Au3VSe4 (P-43m, cubic), point defect Cl_Se, 1 in 16 / GGA-PBEsol / substitution energy E_sub: 0.22 eV
KZn4P3 (R-3m, rhombohedral), point defect As_P (6-fold site), 1 in 12 / GGA-PBEsol / substitution energy E_sub: 0.12 eV
YPdZnGe2 (I-4m2, tetragonal), point defect Al_Ge, 1 in 10 / r²SCAN+D3(BJ) / substitution energy E_sub: -0.15 eV
CrRuIr6 (P4/mmm, tetragonal), point defect Co_Ru, 1 in 4 / r²SCAN / substitution energy E_sub: 0.24 eV
Al3As2Sb (P1), Sn substituting for Al (site 4 of 6), 1 in 12 / PBEsol+D3(BJ) (remark: doubtful: it includes the strain energy of another functional's geometry) / substitution energy E_sub: 1.08 eV
Nb2TiSe6, point defect P_Se (next to 1 Nb and 2 Ti) in a sheet, 1 in 18 / r²SCAN (remark: doubtful) / substitution energy E_sub: 1.18 eV
SnBi4S7 (P-3m1, trigonal), point defect P_S (site 2 of 4), 1 in 21 / HSE (remark: doubtful: it includes the strain energy of another functional's geometry) / substitution energy E_sub: 1.55 eV
zeta-Cu10Sn3 (P6_3/m, hexagonal), point defect Ni_Cu (site 2 of 4), 1 in 20 / GGA-PBEsol (remark: doubtful) / substitution energy E_sub: -0.13 eV
Ca2MoN3 (P-1, triclinic), point defect S_N (site 2 of 3), 1 in 18 / HSE / substitution energy E_sub: 0.51 eV
IrSn2 (Fm-3m), As substituting for Sn, 1 in 16 / r²SCAN / substitution energy E_sub: 0.36 eV
MgAl2Se4 (I-4), As substituting for Se, 1 in 20 / HSE (remark: doubtful: it includes the strain energy of another functional's geometry) / substitution energy E_sub: 2.17 eV
Sr3CaSe4 (Pm-3m, cubic), point defect Ag_Sr, 1 in 12 / GGA-PBEsol / substitution energy E_sub: 5.37 eV
CaPdAlSi2 (I-4m2, tetragonal), point defect Ga_Si, 1 in 18 / TM (remark: doubtful: it includes the strain energy of another functional's geometry) / substitution energy E_sub: 0.08 eV
L12-ordered CoPt3, point defect Cd_Pt, 1 in 24 / MACE-MPA-0 (machine-learned potential) / substitution energy E_sub: 0.12 eV
Hf3TiO8 (Pm, monoclinic), point defect La_Hf (site 3 of 3), 1 in 12 / SevenNet-l3i5 (machine-learned potential) / substitution energy E_sub: 1.30 eV
In2Al4As5Sb (P3m1, trigonal), point defect Sn_Al (site 2 of 4), 1 in 16 / HSE (remark: doubtful: it includes the strain energy of another functional's geometry) / substitution energy E_sub: 1.71 eV
CuHg2GaTe4 (I-42m), Ni substituting for Cu, 1 in 4 / r²SCAN / substitution energy E_sub: 0.48 eV
V2TiMoS8 (Pmm2), Pb substituting for V (site 2 of 2), 1 in 4 / r²SCAN+D3(BJ) / substitution energy E_sub: 5.60 eV
Sc2Ag3Ga2 (C2/m, monoclinic), point defect Hg_Ga, 1 in 8 / r²SCAN-L (remark: doubtful: it includes the strain energy of another functional's geometry) / substitution energy E_sub: 1.06 eV
TiCuAl (I4mm, tetragonal), point defect Ag_Cu, 1 in 9 / optB88-vdW (remark: doubtful: it includes the strain energy of another functional's geometry) / substitution energy E_sub: 0.57 eV
Ti2VAu (P42/mmc), W substituting for Ti, 1 in 16 / LDA (remark: doubtful: it includes the strain energy of another functional's geometry) / substitution energy E_sub: 0.84 eV
Ti3FeAl3Si2 (P31m, trigonal), point defect Ni_Si, 1 in 6 / LDA (remark: doubtful: it includes the strain energy of another functional's geometry) / substitution energy E_sub: 0.03 eV
In3GaAl2Sb6 (P2, monoclinic), point defect Tl_In (site 1 of 2), 1 in 6 / HSE (remark: doubtful: it includes the strain energy of another functional's geometry) / substitution energy E_sub: 0.66 eV
Sc2C (P-3m1, trigonal), point defect Ag_Sc, 1 in 18 / HSE / substitution energy E_sub: 1.76 eV